DFT results

crystal & system & theory & remark & result \\
\hline
HF2⁻-induced rupture of the Ge–Ge bond in the model germanium cluster GeH2(OH)-GeH3 in water with NH4⁺ present & 3 further explicit waters, etchant at 1 mol/L, its parts already together, direct path with no adduct & LC-ωPBE-D3(BJ)/SMD//B3LYP-D4 & this method missed its lab check & free energy of the pre-reaction complex with respect to the isolated reactants at 25 °C 22.5 kJ/mol; ΔG(TS1) relative to reactants at infinite separation, Ge-F forms, Ge-Ge breaks, 2 H transfers, 25 °C 148.5 kJ/mol; Gibbs free energy change from the separated reactants to the bond-cleaved intermediate bearing a new group on the central atom at 25 °C 140.3 kJ/mol; Gibbs free energy of the second transition state (H transfer) relative to the separated reactants at 25 °C 133.0 kJ/mol; free energy of the product complex with respect to the isolated reactants at 25 °C 2.6 kJ/mol \\
individual Mn atom on the (110) surface of Al & - & r²SCAN+rVV10 & this method missed its lab check on metal adatoms; the adatom is metastable, as it's lower once it enters or rearranges the surface & adatom adsorption energy E_ads (gas-phase atom as zero, negative if bound) -3.105 eV \\
a-GaZnO (Ga:Zn = 1:1) & O atom (neighbours Ga at 1.83 Å (which has 4 O), Zn at 1.93 Å (4 O), Ga at 2.04 Å (5 O)), defect-free, quenched sample 7, 1 eV broadening, energy scale calibrated to ZnO's measured peak & r²SCAN with half a core hole & such values missed their lab check; a learned potential made the glass & oxygen K-edge XAS onset (0.25 Mb cross-section threshold) 532.21 eV; center of mass of the O K-edge XAS spectrum between 528 and 548 eV 539.05 eV; oxygen K-edge absorption peak energy (1st of 3 peaks) 534.4 eV; photon energy of O K-edge absorption peak 2 of 3 535.8 eV; energy of the 3rd of 3 peaks in the O K-edge XAS spectrum 541.0 eV \\
bare Re(0001) & ordered monolayer of the amine C4H11N (R-NH2 → RNH2*, R = butyl), 3.81 molecules per nm², 1 per cell & optB88-vdW on rev-vdW-DF2 geometries & not checked against measurements; noisy by about 0.05 eV & bare-surface work function Φ_0 5.26 eV \\